{"compound": "sapphire (alumina)", "system": "point defect Ru(i), net spin moment: 1 μB for charge -1, 0 μB for charge -2", "method": "DD-r2SCAN + one-dimensional multiphonon theory with HSE06 coupling", "remark": "one charge is never the lowest (negative U); such values missed their lab check badly, and real capture can be far faster", "electron-capture cross section of the -1 charge state at 300 K, direct multiphonon process [cm²]": 6.6e-17}
{"compound": "4H-silicon carbide", "space_group": "P6_3mc", "system": "point defect B(i), total magnetization (μB): 0 for q = +3, 1 for q = +2, metastable minimum for q = +3", "method": "HSE06 + one-dimensional multiphonon theory", "remark": "other routes probably dominate; the repulsion is overstated; such values missed their lab check badly, and real capture can be far faster", "hole capture cross section by direct multiphonon emission at 300 K for the defect in charge state +2 [cm²]": 5.4e-23, "hole capture cross section by direct multiphonon emission at 150 K for the defect in charge state +2 [cm²]": 2e-24, "hole capture cross section by direct multiphonon emission at 450 K for the defect in charge state +2 [cm²]": 2.6e-22, "hole capture coefficient Cp at 300 K by direct multiphonon capture, initial charge state +2 [cm³/s]": 5e-16, "thermal activation energy of σp near 300 K, hole capture by the defect in charge state +2 [eV]": 0.11}
{"compound": "cubic indium oxide", "system": "point defect Cr(In), on In bonded to 6 O at 2.19 Å on average, magnetization 1 μB per cell at charge +2 and 2 μB per cell at charge +1", "method": "HISS + one-dimensional multiphonon theory with HSE06 coupling", "remark": "the carrier changes its orbital on the way; other routes probably dominate; depends on where the coupling is taken; such values missed their lab check badly, and real capture can be far faster", "electron-capture cross section of the +2 charge state at 300 K, direct multiphonon process [cm²]": 1.9e-20}
{"compound": "beta-silicon nitride", "space_group": "P6_3/m", "system": "point defect Os(Si), net spin moment: 2 μB for charge +2, 1 μB for charge +1", "method": "HISS + one-dimensional multiphonon theory with HSE06 coupling", "remark": "the spin is unsure; such values missed their lab check badly, and real capture can be far faster", "hole capture cross section by direct multiphonon emission at 300 K for the defect in charge state +1 [cm²]": 4.4e-20}
{"compound": "monoclinic IGZO", "space_group": "P2/m", "system": "point defect Rh(Ga), cation-ordered structure, total magnetic moment 1 μB for q = +1 and 2 μB for q = 0", "method": "HSE06 + one-dimensional multiphonon theory", "remark": "from an extrapolated curve; such values missed their lab check badly, and real capture can be far faster", "hole capture cross section by direct multiphonon emission at 300 K for the defect in charge state 0 [cm²]": 3.8e-17, "hole capture cross section by direct multiphonon emission at 150 K for the defect in charge state 0 [cm²]": 4.2e-17, "hole capture cross section by direct multiphonon emission at 450 K for the defect in charge state 0 [cm²]": 3.7e-17, "hole capture coefficient Cp at 300 K by direct multiphonon capture, initial charge state 0 [cm³/s]": 3.1e-10, "thermal activation energy of σp near 300 K, hole capture by the defect in charge state 0 [eV]": 0.00}
{"compound": "α-quartz silica", "space_group": "P3_221", "system": "nearest-neighbor Mg(Si)–Sn(Si) pair, net spin moment: 0 μB for charge 0, 1 μB for charge -1", "method": "HSE06 + one-dimensional multiphonon theory", "remark": "it has rearranged away from the named sites; a lower electronic state was found; the carrier moves to other atoms on the way, and a lower barrier may exist; one vibration describes it poorly; such values missed their lab check badly, and real capture can be far faster", "electron-capture cross section of the 0 charge state at 300 K, direct multiphonon process [cm²]": 8.2e-17, "electron-capture cross section of the 0 charge state at 150 K, direct multiphonon process [cm²]": 5.5e-17, "electron-capture cross section of the 0 charge state at 450 K, direct multiphonon process [cm²]": 1.3e-16, "electron trapping coefficient at 300 K via direct multiphonon emission, trap charge state 0 prior to capture [cm³/s]": 1.4e-09, "Ea of the electron capture cross section around 300 K, defect initially in charge state 0 [eV]": 0.02}
{"compound": "wurtzite GaN", "space_group": "P63mc", "system": "Rh on Ga's site, net spin 0 μB at charge +2 and 1 μB at charge +1", "method": "r2SCAN + one-dimensional multiphonon theory with HSE06 coupling", "remark": "from an extrapolated curve; other routes probably dominate; such values missed their lab check badly, and real capture can be far faster", "electron-capture cross section of the +2 charge state at 300 K, direct multiphonon process [cm²]": 1.4e-22}
{"compound": "silicon-I", "system": "nearest-neighbor B(Si)–Va(Si) pair, net spin moment: 0 μB for charge +1, 1 μB for charge 0", "method": "r2SCAN + one-dimensional multiphonon theory with HSE06 coupling", "remark": "the carrier changes its orbital on the way; a real capture probably passes through an excited state; from an extrapolated curve; other routes probably dominate; such values missed their lab check badly, and real capture can be far faster", "electron-capture cross section of the +1 charge state at 300 K, direct multiphonon process [cm²]": 2.7e-24}
{"compound": "monoclinic HfO2", "space_group": "P21/c", "system": "Te on O's site, on the O site with 3 Hf neighbours at a mean 2.08 Å, net spin 1 μB at charge +3 and 0 μB at charge +2, in a metastable form at charge +3", "method": "HSE06 + one-dimensional multiphonon theory", "remark": "it has rearranged away from the named sites; one charge is never the lowest (negative U); the host also self-traps holes; the repulsion is overstated; depends on where the coupling is taken; such values missed their lab check badly, and real capture can be far faster", "hole capture cross section by direct multiphonon emission at 300 K for the defect in charge state +2 [cm²]": 4.2e-23, "hole capture cross section by direct multiphonon emission at 450 K for the defect in charge state +2 [cm²]": 6.2e-22, "hole capture coefficient Cp at 300 K by direct multiphonon capture, initial charge state +2 [cm³/s]": 2.8e-16, "thermal activation energy of σp near 300 K, hole capture by the defect in charge state +2 [eV]": 0.17}
{"compound": "alpha-germanium", "system": "nearest-neighbor Va(Ge)–F(i) pair, net spin moment: 1 μB for charge 0, 2 μB for charge -1", "method": "HISS + one-dimensional multiphonon theory with HSE06 coupling", "remark": "the spin is unsure; from an extrapolated curve; other routes probably dominate; such values missed their lab check badly, and real capture can be far faster", "hole capture cross section by direct multiphonon emission at 300 K for the defect in charge state -1 [cm²]": 7.8e-18}
{"compound": "beta-gallium oxide", "space_group": "C2/m", "system": "point defect C(i), net spin moment: 0 μB for charge +2, 1 μB for charge +1", "method": "r2SCAN + one-dimensional multiphonon theory with HSE06 coupling", "remark": "one charge is never the lowest (negative U); from an extrapolated curve; other routes probably dominate; such values missed their lab check badly, and real capture can be far faster", "electron-capture cross section of the +2 charge state at 300 K, direct multiphonon process [cm²]": 6.8e-18}
{"compound": "Si2N2O", "space_group": "Cmc21", "system": "Zn on Si's site, net spin 2 μB at charge 0 and 1 μB at charge -1, in a metastable form at charge -1", "method": "HISS + one-dimensional multiphonon theory with HSE06 coupling", "remark": "from an extrapolated curve; near or past the s-wave limit, so it only shows fast capture; such values missed their lab check badly, and real capture can be far faster", "hole capture cross section by direct multiphonon emission at 300 K for the defect in charge state -1 [cm²]": 1.5e-14}
{"compound": "monoclinic ZrO2", "space_group": "P21/c", "system": "Si on Zr's site, net spin 0 μB at charge 0 and 1 μB at charge -1, in a metastable form at charge 0", "method": "HISS + one-dimensional multiphonon theory with HSE06 coupling", "remark": "from an extrapolated curve; such values missed their lab check badly, and real capture can be far faster", "electron-capture cross section of the 0 charge state at 300 K, direct multiphonon process [cm²]": 1.4e-18}
{"compound": "wurtzite aluminum nitride", "space_group": "P6_3mc", "system": "point defect Ca(Al), net spin moment: 1 μB for charge 0, 0 μB for charge -1", "method": "HISS + one-dimensional multiphonon theory with HSE06 coupling", "remark": "from an extrapolated curve; near or past the s-wave limit, so it only shows fast capture; depends on where the coupling is taken; such values missed their lab check badly, and real capture can be far faster", "hole capture cross section by direct multiphonon emission at 300 K for the defect in charge state -1 [cm²]": 8.8e-15}
{"compound": "zinc-blende GaAs", "space_group": "F-43m", "system": "P on Ga's site, net spin 0 μB at charge +2 and 1 μB at charge +1", "method": "HSE06 + one-dimensional multiphonon theory", "remark": "other routes probably dominate; depends on where the coupling is taken; such values missed their lab check badly, and real capture can be far faster", "hole capture cross section by direct multiphonon emission at 300 K for the defect in charge state +1 [cm²]": 9.8e-22, "hole capture cross section by direct multiphonon emission at 150 K for the defect in charge state +1 [cm²]": 3e-24, "hole capture cross section by direct multiphonon emission at 450 K for the defect in charge state +1 [cm²]": 2.5e-20, "hole capture coefficient Cp at 300 K by direct multiphonon capture, initial charge state +1 [cm³/s]": 1.5e-14, "thermal activation energy of σp near 300 K, hole capture by the defect in charge state +1 [eV]": 0.22}